DFT results

1. AgLaCoAl2 (P4/mmm): r2SCAN meta-GGA density of states within about 0.2 eV of the Fermi level 0.572 states/eV per atom
2. ZrMnAu4 (C2/m): optPBE-vdW volume 18.4 Å³ per atom